Calculated properties

DFT-r2SCAN run on monoclinic hafnium dioxide, La_{Hf}-W_{Hf} pair, in the q = +1 charge state finished: QTAIM charge of a single O atom 4.0 Å away from the defect centre = -1.34 e, QTAIM charge of a single Hf atom 4.5 Å away from the defect centre = 2.65 e, QTAIM charge of a single Hf atom 4.7 Å away from the defect centre = 2.64 e
r²SCAN+rVV10 run on I/Si(111), coverage 7.8 I nm⁻², adsorbed on the clean 2×2 adatom/rest-atom reconstruction, reaction 1/2 I2(g) → I(surface), surface unit cell of 1.53 nm² (remark: this method missed its lab check on metals; a rebuilt layer, which a real surface needn't reach) finished: mean reaction energy between zero coverage and this coverage = -1.70 eV, mean energy change of the reaction on going from 5.2 nm⁻² to this coverage = -1.19 eV
rev-vdW-DF2 run on reaction Ru(dmbd)(CO)3* → Ru(dmbd)(CO)2* + CO* on Al-terminated RuAl(100) precovered with 4.3 C2H5 per nm², 1.61 nm² cell, dmbd: 2,3-dimethylbutadiene (remark: the saddle has no imaginary mode on a rigid slab) finished: ruthenium-carbon distance in the activated complex (bond being broken) = 3.03 angstrom, q_ads(TS), net Bader charge = -2.43 e, zero-point energy correction to the forward activation energy = -0.05 eV
DFT (LDA) run on rutile TiO2 with 1 Zn for Ti and 2 interstitial H in 16 formula units, lowest arrangement found, stress-free, space group P-1, the ideal rutile cell's axes a ≤ b (remark: the same calculation in r2SCAN+rVV10 missed its lab check; the rutile cell can't hold a distortion that may lower it; functionals disagree on whether it's polar; undoped rutile TiO2 comes out much too soft) finished: a-axis soft-mode frequency = 179 1/cm, soft-mode frequency ωs in the b direction = 141 1/cm, soft phonon frequency for polarization along c = 71 1/cm, soft-mode fraction of the ionic dielectric tensor component ε_ion,aa = 0.37, fraction of the b-axis ionic permittivity due to the soft mode = 0.20, relative contribution of the soft mode to the lattice dielectric constant along c = 0.19
harmonic transition-state theory on r²SCAN+rVV10//rev-vdW-DF2 run on the reaction CC(O)CC(O)O* → OC(O)CCO* + C* on Ir(100) (remark: the same calculation in rev-vdW-DF2 missed its lab check on barriers) finished: log10 of the forward rate coefficient in s⁻¹ at 200 °C = 3.6, log10 of the forward rate coefficient in s⁻¹ at 300 °C = 5.4, log10 of the forward rate coefficient in s⁻¹ at 400 °C = 6.6, log10(k_rev/s⁻¹) at 300 °C, per site at unit coverages = 1.1
rev-vdW-DF2 run on bare Ni(111), ordered monolayer of the thiol C6H6S (R-SH → RS* + ½ H2, R = phenyl), 4.81 molecules per nm², 2 per cell (remark: this kind of calculation missed its lab check) finished: monolayer thickness (top atom of the uncoated surface to top atom of the molecules, excluding H) = 5.8 angstrom
DFT-r2SCAN run on Al-substituted cubic ZnS (F-43m) ([Al] = 4.0×10²⁰ cm⁻³, 1.56% of Zn sites), neutral dopants on a regular lattice, r2SCAN cell of the dopant-free crystal, SOC off (remark: not checked against measurements) finished: theoretical EC − EV of the undoped host = 2.704 eV
ωB97M-V/C-PCM//B3LYP-D4 run on aqueous-phase scission of the molybdenum–oxygen bond in MoO₂(OH)-OMoO₂OH (a molecular model for MoO₃) by the HF₂⁻ ion, +1 explicit H₂O, etchant 1 mol/L, metal coordinates the incoming group first (remark: this method missed its lab check; includes the metal's uptake of water; the metal may hold too few waters; with so few waters the separated reactants lie too high, so the etchant seems too reactive; forms with a further bridge, which can be much lower, were left out) finished: ΔG(separated reactants → reactant complex) at 25 °C = -21.8 kJ mol⁻¹, ΔG‡(TS1) vs. separated reactants (Mo–F formation + H transfer, 25 °C) = -11.0 kJ mol⁻¹, relative Gibbs energy of intermediate 1 (bond intact, new group other than H2O on the metal center, 25 °C, separated reactants = 0) = -63.7 kJ mol⁻¹, ΔG(TS2, Mo–F formation + H transfer) vs. separated reactants at 25 °C = -54.7 kJ mol⁻¹, Gibbs energy of the 2nd intermediate with respect to the infinitely separated reactants at 25 °C (bond retained, new group other than water coordinated to the metal) = -72.5 kJ mol⁻¹, ΔG‡ for Mo-O cleavage with H transfer via TS3 measured from the separated reactants at 25 °C = -40.8 kJ mol⁻¹
DFT-PBEsol run on cubic yttrium(III) oxide (#206), diffusion of the Ca_{Y}-V_{Y} complex, path: the lowest for long-range travel, charge -4 (remark: the pair may not be bound; a rival form or path lies close; not checked against measurements) finished: pressure derivative of the migration barrier, dE_m/dP = -1.3 Å³, lowest slope of migration energy vs. tensile biaxial strain in the (001) plane among hop orientations = -48 meV/%, rate of change of the diffusion barrier with equibiaxial tensile strain in the (001) plane, highest value over orientations = 103 meV/%, (∂Em/∂ε)_min over orientations, uniaxial stress along [110], tension positive = -57 meV/%, maximum strain derivative of the migration barrier over orientations, uniaxial stress along [110] (tensile strain positive) = 93 meV/%
r²SCAN+rVV10 run on HBr on the bare surface of amorphous Al₂O₃, coverage 0.90 per nm², reacted: split into Br (on Al) and H (on O), 1 Br-H bond opened (remark: not checked against measurements; one small patch, and a learned potential made the glass; other products may be lower) finished: reactive adsorption energy from the gas (negative if exothermic) = -2.39 eV
HSE06 (partly with r²SCAN force constants) + T-matrix and Boltzmann transport run on IGZO (#160), Ag_{Zn}, modeled as ordered, net charge +1 per defect, ignoring phonon scattering by free carriers, mean over all directions (remark: the same calculation in r2SCAN missed its lab check on dopants that give free carriers; the defect's scattering is probably a little low; the real, disordered material conducts heat much less well) finished: defect concentration for a 10% reduction in lattice thermal conductivity at 300 K = 2e+19 cm⁻³, defect concentration for a 50% reduction in lattice thermal conductivity at 300 K = 5.6e+20 cm⁻³
DFT-r2SCAN run on orthorhombic antipolar HfO₂ (space group No. 61, Pbca) containing scandium on 12.5% of its cation sites and charge-balancing oxygen vacancies on 3.12% of its O sites, epitaxial constraint: polar phase (001), biaxial strain -2%, orientation of lowest energy for this phase, 1 SQS, Hf₂₈Sc₄O₆₂ (remark: not checked against measurements) finished: smallest pseudocubic lattice constant = 4.940 angstrom, bpc (apc ≤ bpc ≤ cpc) = 5.116 angstrom, longest pseudocubic lattice constant = 5.237 angstrom
ωB97M-V/SMD//B3LYP-D4 with no outer waters run on aqueous [Cd(C2H7NO)(OH)(H2O)4]⁺, octahedral, singlet, ligand bound by 1 amine N, protonated at alcohol O; ligand, in any protonation state: ethanolamine finished: HOMO energy level (E_HOMO) = -9.807 eV, lowest unoccupied molecular orbital (LUMO) energy (state may be diffuse) = 0.445 eV, implicit solvation energy = -348.7 kJ mol⁻¹, electric dipole moment μ (centre-of-mass origin) = 12.37 D
r²SCAN+rVV10 on rev-vdW-DF2 geometries run on bare Au(111) substrate, ordered monolayer of the sulfonic acid C10H5F17O3S (R-SO3H → RSO3* + ½ H2, R = 1H,1H,2H,2H-perfluorodecyl), surface density 3.43 molecules per nm², 1 in each cell (remark: not checked against measurements; without the herringbone reconstruction) finished: average reaction energy per adsorbate (uncoated surface and gas as reference, negative = favourable) = -1.20 eV, φ (uncoated substrate) = 5.28 eV
rev-vdW-DF2 run on bare Mo(110) substrate, ordered monolayer of the thiol C6HF5S (R-SH → RS* + ½ H2, R = pentafluorophenyl), surface density 4.09 molecules per nm², 2 in each cell (remark: not checked against measurements) finished: average reaction energy per adsorbate (uncoated surface and gas as reference, negative = favourable) = -2.68 eV, area-normalized reaction energy with respect to the uncoated substrate and the vapor (negative values favorable) = -11.0 eV/nm², φ (uncoated substrate) = 4.85 eV
DFT-r2SCAN run on zirconium(IV) carbide (#225), Ge diffusing by the vacancy mechanism, substitutional on the C site, paired with a C vacancy, chemical potentials limited by the elemental phases or spontaneous vacancy formation, competing compounds neglected (remark: this method missed its lab check; diffusion in real samples may be far faster) finished: diffusion activation energy at the equilibrium vacancy concentration under Zr-rich conditions = 2.92 eV, diffusion activation energy at the equilibrium vacancy concentration under C-rich conditions = 4.07 eV